First-principles data

Compound	Symmetry	Method	Remark	Energy of mixing from K3WS4 and Rb3WS4 in the I-43m structure [meV/atom]
RbK2WS4	I-42m	MS-B86bl	doubtful: the cell and its end members may not have kept one structure	0.783